DFT results

Crystal, Space group, Method, Average Ti-site bond length (6 nearest neighbors) [Å]
Ti₃GeO₈, P2, GGA-PBEsol, 1.962